Calculated properties

## C₂₄H₃₀S₂Se₄ (P1̄, #2)
r2SCAN+rVV10 results
average atomic basin volume of carbon from Bader analysis: 9.3 Å³
average atomic basin volume of hydrogen from Bader analysis: 6.7 Å³
average atomic basin volume of selenium from Bader analysis: 29.1 Å³
average atomic basin volume of sulfur from Bader analysis: 24.5 Å³

## Ag₂CoCr₂S₆ (C2/m, #12)
r2SCAN meta-GGA results
average atomic basin volume of silver from Bader analysis: 25.9 Å³
average atomic basin volume of cobalt from Bader analysis: 8.9 Å³
average atomic basin volume of chromium from Bader analysis: 9.3 Å³
average atomic basin volume of sulfur from Bader analysis: 22.4 Å³

## AlSnO(BO₃) (Pnma, #62)
r2SCAN meta-GGA results
average atomic basin volume of aluminum from Bader analysis: 3.2 Å³
average atomic basin volume of tin from Bader analysis: 21.9 Å³
average atomic basin volume of boron from Bader analysis: 1.6 Å³
average atomic basin volume of oxygen from Bader analysis: 13.2 Å³

## U₂AsON (P3m1, #156)
r2SCAN meta-GGA results
average atomic basin volume of uranium from Bader analysis: 18.6 Å³
average atomic basin volume of arsenic from Bader analysis: 26.4 Å³
average atomic basin volume of oxygen from Bader analysis: 11.6 Å³
average atomic basin volume of nitrogen from Bader analysis: 13.8 Å³

## ScCo2SiB (I4mm)
r2SCAN meta-GGA results
average atomic basin volume of scandium from Bader analysis: 9.9 Å³
average atomic basin volume of cobalt from Bader analysis: 12.3 Å³
average atomic basin volume of silicon from Bader analysis: 13.3 Å³
average atomic basin volume of boron from Bader analysis: 10.3 Å³

## Y2NiPt3Al2 (P3m1)
r2SCAN meta-GGA results
average atomic basin volume of yttrium from Bader analysis: 14.5 Å³
average atomic basin volume of nickel from Bader analysis: 18.1 Å³
average atomic basin volume of platinum from Bader analysis: 27.4 Å³
average atomic basin volume of aluminum from Bader analysis: 8.1 Å³

## Y4MnSn8 (Pmm2)
r2SCAN meta-GGA results
average atomic basin volume of yttrium from Bader analysis: 17.6 Å³
average atomic basin volume of manganese from Bader analysis: 16.8 Å³
average atomic basin volume of tin from Bader analysis: 30.9 Å³

## Sc₂(CN₂)₃ (C2/m, #12)
r2SCAN meta-GGA results
average atomic basin volume of scandium from Bader analysis: 9.2 Å³
average atomic basin volume of carbon from Bader analysis: 5.2 Å³
average atomic basin volume of nitrogen from Bader analysis: 14.4 Å³

## Y2Mn3Ge5 (Ibam)
r2SCAN meta-GGA results
average atomic basin volume of yttrium from Bader analysis: 15.8 Å³
average atomic basin volume of manganese from Bader analysis: 13.7 Å³
average atomic basin volume of germanium from Bader analysis: 21.0 Å³

## Mg₅Ru (C2/m, #12)
r2SCAN meta-GGA results
average atomic basin volume of magnesium from Bader analysis: 10.7 Å³
average atomic basin volume of ruthenium from Bader analysis: 61.9 Å³

## YGaAl4 (Immm)
r2SCAN meta-GGA results
average atomic basin volume of yttrium from Bader analysis: 15.6 Å³
average atomic basin volume of gallium from Bader analysis: 20.3 Å³
average atomic basin volume of aluminum from Bader analysis: 19.4 Å³

## ScPd5Ga (P4/mmm)
r2SCAN meta-GGA results
average atomic basin volume of scandium from Bader analysis: 10.0 Å³
average atomic basin volume of palladium from Bader analysis: 18.1 Å³
average atomic basin volume of gallium from Bader analysis: 11.5 Å³